compound; system; theory; remark; result
Mo(CH2CHCH2)* → Mo(CH2CCH2)* + H* on Mo(111); -; r²SCAN+rVV10//rev-vdW-DF2; this method puts whole depositions too far uphill; reaction energy (each species adsorbed separately) -0.12 eV
hexagonal gallium(III) nitride; substitutional Li on the Ga site adjacent to a H interstitial defect, charge -1, C3v symmetry, local vibrational mode: the 5th highest of 6, 2-fold degenerate, in a phonon gap; r²SCAN; -; "share of the mode's kinetic energy (on a Ga 2.65 Å from the defect's Li, the 3rd highest in share of 3 such) 0.05; share of the mode's kinetic energy (on a nearby Ga, the highest in share of 3 such) 0.03; share of the mode's kinetic energy (on a nearby Ga, the 2nd highest in share of 3 such) 0.03; share of the mode's kinetic energy (on a nearby Ga, the 3rd highest in share of 3 such) 0.03; share of the mode's kinetic energy (on the defect's H) 0.03"
methyl-terminated amorphous SiO2 with residual OH (2.8 Si-CH3 and 1.4 OH per nm²), a model of SiOCH; trimethylamine adsorbed, 1.45 nm² cell, gas at 10 Pa; transition-state theory on rev-vdW-DF2//r²SCAN+rVV10; "not checked against measurements; one patch of a glass that a learned potential made; the slab may have a lower form"; log10 of the equilibrium fractional coverage by the intact molecule, ignoring reactions (250 °C) -5.2
bare (111)-oriented iridium surface; "Cl atom (in Cl2Si; bonded to Si, and to Ir of the surface) of reacted SiHCl3 (split into Cl2Si (on Ir), H (on Ir) and Cl (on Ir)), coverage 0.98 per nm²"; r²SCAN ΔSCF on r²SCAN+rVV10 geometries; "its lab check passed, but had no case like this; other products may be lower"; core-level Cl 2p3/2 binding energy (from the Fermi level, calibrated to one measured line) 198.87 eV